Simulation summary

formula & symmetry & case & theory & remark & calculated band-gap energy [eV] \\
\hline
scheelite-type zirconium orthogermanate & - & - & LDA & - & 3.87 \\
NiPt₅Fe₂ & I4/mmm & under biaxial strain of -2.4% in the (001) plane & HISS & - & 0.00 \\
hafnium zirconate & P-4m2 & under 5 GPa pressure & Hartree-Fock & - & 14.85 \\
Ba₃CaFe₂Se₉ & P3m1 & - & HISS & not the ground state & 0.00 \\